At the r²SCAN+rVV10 level, the band of the antisymmetric stretch of H bonded to two B (one mode per cell) at the reacting site after the step N-H* + B2H6 → N-B2H5* + H2 on β-Si3N4(0001) functionalized with NH2 at 6.0/nm² and NH at 6.0/nm² (1.5 nm² supercell) (remark: such values missed their lab check in r2SCAN+rVV10; the product may have lower forms) shows a wave number (harmonic) of 1704 1/cm and a harmonic freq. (deuterated, H → D) of 1230 1/cm.
According to r2SCAN, an O atom (bonded to 3 Ga; 2.99 Å from the defect) at an O vacancy (charge 0; the missing O was bonded to 3 Ga; nearest metals Ga at 1.5 Å, Ga at 1.5 Å, Ga at 2.0 Å, Ga at 3.2 Å and Zn at 3.3 Å) in amorphous Ga-Zn oxide (Ga:Zn = 5:1) (remark: such values missed their lab check; a learned potential made the glass) has an electric quadrupole coupling constant C_Q of the O-17 nucleus of 4.43 MHz and a quadrupole asymmetry parameter η of 0.41.
According to rev-vdW-DF2, Ru(chd) adsorbed on Ru(10-15) precovered with 11.8 O per nm² (1.35 nm² cell, chd: 1,3-cyclohexadiene) (remark: this method missed its lab check on clean surfaces; the layer rearranges into a higher form than its reference, and a lower one may exist; the search may have missed a lower arrangement of the layer; it binds differently on the clean surface) has an adsorption energy relative to that on the clean surface (positive = destabilized) of 1.42 eV.
According to harmonic transition-state theory on r²SCAN+rVV10//rev-vdW-DF2, AlH(CH3)2(a) → AlH(CH3)(a) + CH3(a) on Al-terminated Al3Ta(110) with 3.6 adsorbed N(CH3)2 per nm² (1.4 nm² surface supercell) (remark: the same calculation in rev-vdW-DF2 missed its lab check on clean surfaces' barriers; the layer rearranges into a higher form than its reference, and a lower one may exist; any barrier to entering the layer is left out; only an estimate, as no saddle converged) has a log₁₀ of the reaction probability per gas-surface collision at 300 °C, without blocking by the layer of 0.0.
At the PBEsol level, Fe replacing Al in cubic AlSb (neutral defect with 5 unpaired electrons) (remark: its small supercell probably lowers the symmetry) shows an on-site spring constant k_min of iron in the most compliant direction of 7.4 eV/Å², an on-site force constant of Fe along the intermediate principal axis of 7.7 eV/Å² and an on-site force constant of Fe along the stiffest direction of 7.8 eV/Å².
At the r²SCAN+rVV10 level, the ligand transfer O* + Htfac → O-H* + tfac* (tfac = trifluoroacetylacetonate), which hands tfac to a top Hf atom (originally bonded to 6 O) on clean m-HfO2(-111) (surface unit cell of 1.31 nm²) (remark: not checked against measurements; no saddle was found; the barrier from the intact adsorbed state is unknown) shows an energy barrier from the start of the reaction path of 0.00 eV.
At the r2SCAN level, Si diffusion along the Σ19 (331)[1-10] symmetric tilt grain boundary in fcc Al (remark: this method missed its lab check) shows a relative energy of substitutional Si, referenced to the most stable Si state there of 0.00 eV, a relative energy of the substitutional Si–vacancy pair on Al sites, referenced to the most stable Si state there of 0.48 eV and an excess energy of interstitial or interstitialcy Si over the most favorable Si state there of 0.16 eV.
According to HSE06 ΔSCF on r²SCAN+rVV10 geometries, a surface O atom (bonded to 2 La, and to C of the adsorbate; 0.9 Å above the adsorbate-free surface's top heavy atom) beside intact adsorbed HCOOH on clean h-La2O3(0001) surface (θ = 0.83 nm⁻²) (remark: its lab check passed, but had no case like this; the substrate's O line converged slowly; at best metastable, as a reacted form is lower; a bond of the surface opens; a little less sure, as it converged slowly) has a ΔBE(O 1s) vs. the substrate peak of 2.07 eV.